{"formula": "amorphous SiO₂ surface with an OH density of 4.1 nm⁻²", "case": "reaction O-H* + HfCl4 → O-HfCl3* + HCl at a full inhibitor layer of 1,3-diisopropylimidazol-2-ylidene (bound by IiPr + H* → C9H17N2*; 0.7 per nm²), at a gas pressure of 10 Pa, in a 1.45 nm² simulation cell", "xc": "transition-state theory on r2SCAN+rVV10", "remark": "not checked against measurements; one patch of a glass that a learned potential made; the slab has a lower form; with estimated vibrations", "Arrhenius activation energy of the reaction from the adsorbed state (250 °C) [eV]": 1.17, "log10 of the prefactor of the reaction from the adsorbed state in s⁻¹ (250 °C)": 13.1, "log10 of the rate constant of the reaction from the adsorbed state in s⁻¹ (250 °C)": 1.9, "log10 of the reverse rate constant in s⁻¹ (250 °C)": 4.8, "Arrhenius activation energy of desorption of the gaseous product (250 °C) [eV]": 0.30, "log10 of the prefactor of desorption of the gaseous product in s⁻¹ (250 °C)": 15.6}
{"formula": "amorphous Si3N4 with 4.3 NH2 and 4.3 NH per nm²", "case": "reaction N-H* + SiMe3(NMe2) → N-SiMe3* + HNMe2 (SiMe3(NMe2) = (dimethylamino)trimethylsilane), 1.16 nm² cell, gas at 10 Pa", "xc": "transition-state theory on optB88-vdW//r2SCAN+rVV10", "remark": "r2SCAN+rVV10 missed its lab check on sticking probabilities; its edge-sharing tetrahedra may be unusually reactive; one patch of a glass that a learned potential made; the slab has a lower form", "Arrhenius activation energy of the reaction from the adsorbed state (250 °C) [eV]": 1.33, "log10 of the rate constant of the reaction from the adsorbed state in s⁻¹ (250 °C)": -1.4, "log10 of the reverse rate constant in s⁻¹ (250 °C)": -3.1, "log10 of the reaction probability per collision (250 °C)": -12.1}
{"formula": "amorphous Al2O3 with 7.2 OH per nm²", "case": "reaction O-H* + WF6 → O-WF5* + HF at a full inhibitor layer of acetic acid (bound by AcOH + OH* → C2H3O2* + H2O; 5.4 per nm²), less one molecule per cell,, 1.11 nm² cell, gas at 10 Pa", "xc": "transition-state theory on HSE06-D3(BJ)//r2SCAN+rVV10", "remark": "not checked against measurements; one patch of a glass that a learned potential made; the reference layer relaxed to a lower form; the slab has a lower form; with estimated vibrations", "Arrhenius activation energy of the reaction from the adsorbed state (400 °C) [eV]": 1.83, "log10 of the rate constant of the reaction from the adsorbed state in s⁻¹ (400 °C)": -2.7, "log10 of the reverse rate constant in s⁻¹ (400 °C)": 7.2, "log10 of the reaction probability per collision (400 °C)": -14.9}
{"formula": "amorphous HfO₂ surface with an OH density of 6.7 nm⁻²", "case": "reaction toluidine → toluidine* (which only swaps a proton with the surface; toluidine = p-toluidine), at a gas pressure of 10 Pa, in a 1.19 nm² simulation cell", "xc": "transition-state theory on rev-vdW-DF2//r2SCAN+rVV10", "remark": "this method missed its lab check on sticking probabilities; one patch of a glass that a learned potential made; the step only swaps a proton, and leaves the molecule whole", "Arrhenius activation energy of the reaction from the adsorbed state (250 °C) [eV]": 1.14, "log10 of the rate constant of the reaction from the adsorbed state in s⁻¹ (250 °C)": 2.1, "log10 of the forward rate per site in s⁻¹, ignoring the reverse reaction (250 °C)": -1.0}